Computed values

Crystal, Symmetry, Case, Theory, Remark, Result
Cu2SSe, "P-6m2, #187", at a pressure of 6 GPa, revPBE+D3(BJ), -, electronic DOS in a window of about ±0.4 eV centered on the Fermi energy 0.322 states/eV per atom
WMoS2Te2, P-6m2, +3% biaxial strain in the (0001) plane, PBE+D3(BJ), -, ε⊥ (normal to the (0001) plane) -1.336 %
YCl3, -, "two-dimensional (2D) nanosheet, strained +1.5% along both in-plane axes", PBEsol, -, frequency of the lowest Γ-point optical mode (negative values denote imaginary frequencies) 48.44 1/cm
AlSc2N3, "Immm, #71", "+3% (001) biaxial strain, out-of-plane dimension fixed", PBEsol, without LO-TO splitting, highest Γ-point phonon frequency 585 1/cm
Ni3Co2Si10, "I4/mmm, #139", at a pressure of 6 GPa, MACE-MPA-0 (machine-learned potential), -, atomic volume 12.8 Å³ per atom
BiLa2, "I4/mmm, #139", under biaxial strain of +2.25% in the (001) plane, PBEsol, -, calculated E_gap 0.00 eV
MoW, "Cmmm, #65", -, PBEsol, -, longest W–X distance (X = first-shell neighbor) 2.728 Å
γ′-Co3Nb, -, at a pressure of 7.5 GPa, LDA, -, bulk modulus B0 315 GPa